Simulation summary

Task: estimate the DFT (r2SCAN) result for Pt₁₀As₃Te₁₇ (space group P1̄, no. 2).
Answer: formation energy with respect to competing phases 48 meV/atom

Task: estimate the HSE06+D3 result for Cu₂AuPS₄ (space group I4̄2m, no. 121) (remark: with spin-orbit coupling).
Answer: formation energy with respect to competing phases 42 meV/atom

Task: estimate the DFT (r2SCAN) result for Si₃₉C₄₁ (space group P1, no. 1).
Answer: formation energy with respect to competing phases 40 meV/atom

Task: estimate the r²SCAN+rVV10 result for AgAuSc₂O₄ (space group R3̄m, no. 166) (remark: with spin-orbit coupling).
Answer: formation energy with respect to competing phases 32 meV/atom

Task: estimate the hybrid DFT (HSE06) result for Cu12CdZn5Ge5PoSe24 (space group C2).
Answer: formation energy with respect to competing phases 18 meV/atom

Task: estimate the hybrid DFT (HSE06) result for CaAl₂O₄ (calcium monoaluminate) (space group P2₁/m, no. 11).
Answer: formation energy with respect to competing phases 4 meV/atom

Q: What does DFT (r2SCAN) give for Mn₂InN (space group Cmcm, no. 63)?
A: The formation energy with respect to competing phases is 74 meV/atom and the electronic density of states at the Fermi level N(EF) is 0.37 per eV per atom.

Q: What does hybrid DFT (HSE06) give for K₃LiSi₄ (space group P2₁3, no. 198)?
A: The formation energy with respect to competing phases is 31 meV/atom.

Task: estimate the DFT (r2SCAN) result for Cd₃Al₇B₁₂ (space group P6̄m2, no. 187).
Answer: formation energy with respect to competing phases 47 meV/atom

Q: What does DFT (r2SCAN) give for Nb₂O₅ (niobia) (space group P4/n, no. 85)?
A: The formation energy with respect to competing phases is 49 meV/atom.

Task: estimate the r²SCAN+U result for Mg₃₅Mn₄GeO₄₀ (space group Cm, no. 8).
Answer: formation energy with respect to competing phases 43 meV/atom

Task: estimate the r²SCAN+rVV10 result for Rb₃₁Ga(BF₄)₂Br₂₄Cl₆ (space group R3m, no. 160).
Answer: formation energy with respect to competing phases 23 meV/atom

Task: estimate the r²SCAN+rVV10 result for half-Heusler ZrRuTe.
Answer: formation energy with respect to competing phases -61 meV/atom

Task: estimate the DFT (r2SCAN) result for TiGa₃ (space group Pm3̄m, no. 221).
Answer: formation energy with respect to competing phases 72 meV/atom and electronic density of states at the Fermi level N(EF) 0.56 per eV per atom

Task: estimate the r²SCANh result for Pb16PdZr4Ti11O48 (space group Fmm2) (remark: with spin-orbit coupling).
Answer: formation energy with respect to competing phases 39 meV/atom

Q: What does DFT (r2SCAN) give for Hg₃Ge₂₀Si₃ (space group Pm3̄n, no. 223) (remark: with spin-orbit coupling)?
A: The formation energy with respect to competing phases is 54 meV/atom.